Simulation summary

formula & symmetry & case & theory & result \\
\hline
monoclinic KCu2Mg2V3O12 & C2/c, #15 & - & DFT (r2SCAN) & maximum spin polarization of the current over all directions 0.0 %; max. AM spin splitting 0.00 eV; mean altermagnetic spin-splitting energy ⟨ΔE⟩ 0.000 eV \\
monoclinic Eu3Si2Se6 & C2/m, #12 & - & r²SCAN+U, with Eu²⁺ and U = 5 eV & energy position of the first unoccupied 4f state from r²SCAN+U 10.6 eV; position of the highest occupied 4f level (r2SCAN+U) 0.2 eV \\
tetragonal CsCr4O8 & I4/m, #87 & - & r²SCAN+U & mean atomic volume 11 Å³ per atom \\
α-NiS & - & double counting: fixed, kelvin: 600 & PBEsol+DMFT at 600 K with a fixed double counting, paramagnetic & largest dynamically screened local magnetic moment along a single axis in the paramagnetic phase (DMFT) 0.2 μ_B; max. local √⟨m_z²⟩ (DMFT) 1.11 μ_B \\